r²SCAN+rVV10 gives NaMg2GaTe4 in I-4 a mass density of 4.03 g/cm^3, an E_compound − E_competing phases of 59 meV per atom and a cohesive energy of the solid of 3.04 eV atom⁻¹. PBEsol predicts that PtAlSn in F-43m has a mass density of 9.71 g/cm^3, an E_compound − E_competing phases of 58 meV per atom and a Fermi-level density of states of 0.36 per eV per atom. r2SCAN gives Zr2FeAl3 in R-3m a mass density of 5.21 g/cm^3, an E_compound − E_competing phases of 6 meV per atom, a cohesive energy of the solid of 4.97 eV atom⁻¹ and a Fermi-level density of states of 0.74 per eV per atom. r2SCAN predicts that KZr8N4Te8 in R-3m has a mass density of 5.73 g/cm^3, an E_compound − E_competing phases of 189 meV per atom, a cohesive energy of the solid of 5.24 eV atom⁻¹ and a Fermi-level density of states of 0.43 per eV per atom. r2SCAN gives Rh2SbTe3 in Pc a mass density of 8.69 g/cm^3, an E_compound − E_competing phases of 23 meV per atom, a cohesive energy of the solid of 3.86 eV atom⁻¹ and a Fermi-level density of states of 0.55 per eV per atom. r²SCAN+rVV10 predicts that LaInTe2 in R-3m has a mass density of 5.79 g/cm^3, an E_compound − E_competing phases of 113 meV per atom and a cohesive energy of the solid of 4.19 eV atom⁻¹. r2SCAN predicts that RbTa2N3 in P-3m1 has a mass density of 10.24 g/cm^3, an E_compound − E_competing phases of 216 meV per atom, a cohesive energy of the solid of 6.15 eV atom⁻¹ and a Fermi-level density of states of 0.13 per eV per atom. HSEsol predicts that In2Ta4N3 in P-6m2 has a mass density of 13.45 g/cm^3 and an E_compound − E_competing phases of 160 meV per atom.